Simulation summary

Within r2SCAN meta-GGA, Ga-site Li in Ga<sub>2</sub>Y (P6/mmm) (sublattice concentration 1/16) is found to have a near-Fermi-level density of states (DOS, window half-width ≈ 0.4 eV) of 0.386 states/eV per atom.
TiHfSi<sub>2</sub>C<sub>4</sub> (P3m1) was studied in rev-vdW-DF2, where its orientationally averaged effective hole mass (harmonic average) equals 1.905 m_e.